compound  space group  system  theory  E_f [eV atom⁻¹]  lab value
Cu2NiS5W  P21/m  -  r2SCAN+rVV10  -0.51  -
NiSi2Tc  Pnma  -  r²SCAN  -0.52  -
RhVS4  Pca21  -  r2SCAN+rVV10  -0.76  -
Ga2N4SnZn  Pmn21  -  r²SCAN  -0.36  -
monoclinic wolframite NbO4Sc  -  -  r²SCAN  -3.36  -
AlCrV2  F-43m  -  r²SCAN  -0.16  -
AlOSc3  Pm-3m  -  r²SCAN  -1.56  -
AgCuSbO4  P2/c  -  r2SCAN+rVV10  -1.05  -
ScPd2Al4  R-3m  -  PBEsol  -0.72  -
B2Cu3Si3  P1  spin-unpolarized  r²SCAN  0.06  -
c-In2O3  -  -  r2SCANh  -1.85  formation enthalpy = -930.9 kJ/mol, or -1.93 eV/atom (298 K)
AgCuAl2S4  Pc  -  r²SCAN  -0.93  -